Calculated properties

Within B2GP-PLYP-D3(BJ)//ωB97X-D3(BJ), the H-loss channel forming SnBr2⁻ in DEA to gaseous SnHBr2 (remark: not checked against measurements) is found to have a thermodynamic threshold (T = 0 K) of -0.73 eV.